orthorhombic Cd2HgMgS4 (Amm2)
functional: DFT (PBEsol)
ΔEf: -0.72 eV/atom

orthorhombic Ni3Rh2 (Immm), (100) biaxial strain, ε = -1%
functional: optB88-vdW
density of electronic states g(E) within roughly 0.2 eV on either side of the Fermi level: 1.978 states/eV per atom
spin polarization near the Fermi level: -2.64 %
largest local spin magnetic moment μ_spin: 0.373 μB

orthorhombic CoCsS2 (Immm), [001] axis strained uniaxially by -1.2%
functional: MACE-MPA-0 (machine-learned potential)
remark: doubtful: it relaxed to a cell whose proportions differ from the given one's by over 8%; without LO-TO splitting
highest Γ-point phonon frequency: 312 cm⁻¹

tetragonal AlNi2 (I4/mmm)
functional: HISS
remark: without LO-TO splitting
highest Γ-point phonon frequency: 331 cm⁻¹